* BaIrO6Pd(11-20) in P312, 7.8 Å thick: DFT-r2SCAN (remark: doubtful: it includes the strain energy of another functional's geometry) surface energy 1.15 J/m²
* Si4TiZr7 in Amm2: PET-OMat-S (machine-learned potential) transverse speed of sound in a polycrystal 3.811 km/s, elastic Debye temperature 470.2 K
* protactinium(IV) chloride (PaCl4) in I4_1/amd, (001) slab, 9.4 Å thick: HISS net moment 0.20 μB per atom
* Cr2PdTe6 in P-31m, sheet, 2 layers: DFT-HSE06 density of states within about 0.2 eV of the Fermi level 0.283 states/eV per atom, spin polarisation near the Fermi level 5.92 %, largest spin moment on one atom 3.258 μB
* pentavanadium trisilicide (V5Si3) in I4/mcm, (101) slab, 6.3 Å thick: DFT-PBEsol work function 4.20 eV
* Ag2HgS2Se2Sn in Fmm2: HISS computed widest gap near the Fermi level 1.081 eV, computed gap between filled and empty levels 1.081 eV
* RbNaSe in P4/nmm, (100) surface, 4.8 Å film: DFT-PBEsol electron affinity 1.20 eV
* Fe2IrRh6 in C2/m, (100) surface, 12.4 Å film: DFT-HSE06 density of states within about 0.2 eV of the Fermi level 0.696 states/eV per atom, spin polarisation near the Fermi level -8.15 %, largest spin moment on one atom 3.618 μB